Computed values

CsCl-type PdAl, Pt at the Al position (Pt(Al)), with 12.5% platinum / SOGGA / density of states within about 0.4 eV of the Fermi level: 0.372 states/eV per atom
Bi6 O12 Te1 [R3̄], Sb at the Bi position (Sb(Bi)), 1 out of 12 / HSE06 hybrid DFT / lattice constant a: 10.57 Å / lattice constant c: 9.294 Å / mean distance from the doped site to its 7 nearest neighbours: 2.602 Å / change in volume per atom: 0.612 %